DFT results

1. clean Cu(111), surface Cu atom (bonded to 9 Cu, and to Si of the adsorbate; level with the adsorbate-free surface's top heavy atom) beside intact adsorbed SiF3, θ = 1.14 nm⁻²: PBEsol ΔSCF on r2SCAN+rVV10 geometries (remark: its lab check passed, but had no case like this) Cu 2p3/2 core-level binding energy relative to EF (calibrated against one experimental peak) 933.23 eV, XPS chemical shift of Cu 2p3/2 from the substrate component 0.42 eV